Computed values

Compound, Symmetry, Method, Heat of formation [eV/atom]
Ti2SeS2, P21/m, r2SCAN+rVV10, -1.6